formula, symmetry, functional, density of electronic states g(E) within roughly 0.2 eV on either side of the Fermi level [states/eV per atom]
HfSc2Cu, P4/mmm, WC, 1.064